DFT results

With r²SCAN on HSE06 geometries, we obtain for platinum replacing tin (Pt_{Sn}) in rutile SnO2 (charge +1, spin 1/2, about D2h symmetry, nucleus: Sn with 6 O at 2.06 to 2.07 Å, 5.87 Å from the atom with the most spin, mean of 4 alike) (remark: the isotropic part lacks core polarization) an isotropic component of the tin-119 hyperfine tensor of 3.38 MHz and a ¹¹⁹Sn dipolar hyperfine coupling T (A∥ = a_iso + 2T) of -0.05 MHz.